{"compound": "densified form of amorphous SiO2", "system": "one triplet O2 molecule, min.-energy site, 1 cell, d(center–nearest atom) = 2.79 Å in pristine glass, min. contact d(O···O) = 2.75 Å", "method": "r2SCAN on r2SCAN+rVV10 geometries", "remark": "not checked against measurements; the glass is a bond-switching model; the search can miss sites where the gas takes an electron or reacts", "gas insertion energy E_ins (w.r.t. the free gas, negative for binding) [eV]": 0.00}